Computed values

Compound & Space group & Case & Method & Remark & Result & lab value \\
\hline
CsNaMg2Bi2 & P4mm & - & HSE06 & - & computed band gap 0.7 eV & - \\
PbSn2ZnS4 & Cm & ε_biax = -1.5% in the (100) plane & r2SCAN+SOC & - & computed band gap 1.1 eV & - \\
Nb3CO2 & Amm2 & - & PBEsol & - & density of states within about 0.4 eV of the Fermi level 0.420 states/eV per atom; highest zone-centre vibration of the computed cell 710.7 cm⁻¹ & - \\
PTe & I4/mmm & - & rVV10 & - & formation energy 0.2 eV per atom & - \\
silyl bromide & Pmn21 & - & HSE06+D3 & without LO-TO splitting & highest zone-center phonon 2275 cm⁻¹ & - \\
1T-hafnium disulphide & P-3m1 & sheared by +2.4% between the [1-100] and [11-20] axes & PBEsol on HSE06 bands + spin-orbit coupling & - & electron mobility at 300 K (mean over directions) 32.65 cm²/(V s); hole mobility at 300 K (mean over directions) 22.01 cm²/(V s) & - \\
K2YO6Cl & Fm-3m & - & PBEsol & doubtful & static dielectric constant 24 & - \\
Ta2Ru2PtCo3 & C2/m & - & LDA & - & density of states within about 0.2 eV of the Fermi level 0.970 states/eV per atom & - \\
Ti4Bi2Sb5As & Amm2 & ε_biax = -2.4% in the (010) plane & MS0 & - & density of states within about 0.4 eV of the Fermi level 0.411 states/eV per atom & - \\
Sr2HfAlO6 & Fm-3m & - & MACE-MPA-0 (machine-learned potential) & - & lowest optical phonon at the zone centre (negative if imaginary) 52.36 cm⁻¹ & - \\
InGa2AlAs2P2 & P2 & - & r2SCAN & - & highest zone-centre vibration of the computed cell 403.4 cm⁻¹; energy of mixing from InGa2AlP4 and InGa2AlAs4 in the P-42m structure 6.983 meV/atom & - \\
LiInSSe & I212121 & +1.5% uniaxial strain along [100] & LMBJ & - & computed band gap 3.0 eV & - \\
nickel disulfide & Pnnm & - & PBEsol & - & formation energy -0.4 eV per atom & NiS2 (Pa-3): formation enthalpy -133.89 kJ/mol (298 K) \\
vanadium diboride & R-3m & same cell size and shape as WB2 & r2SCAN & - & density of states within about 0.2 eV of the Fermi level 0.537 states/eV per atom; mean Fermi velocity 4.034 10⁵ m/s & - \\
TiSi3C4 & Amm2 & - & r2SCAN & doubtful & hole mass (harmonic mean over directions) 1.978 m_e & - \\
magnesium cyanamide & P63/mmc & - & DD-RSH-CAM & - & computed band gap 6.4 eV & - \\